First-principles data

cerium-doped ZrO2 in the polar Pca2_1 phase, Ce on 6.25% of cation sites ((001) film, biaxial strain ε = +3%, one quasi-random cation arrangement in a Zr30Ce2O64 cell) was studied in r2SCAN+rVV10, where its mean of the two in-plane normal stresses (positive in tension) equals 10.5 GPa.